formula; space group; theory; density of states N(E) averaged over approximately EF ± 0.2 eV [states/eV per atom]; average vF [10⁵ m/s]
VGa; Cmcm, #63; WC; 0.564; 2.960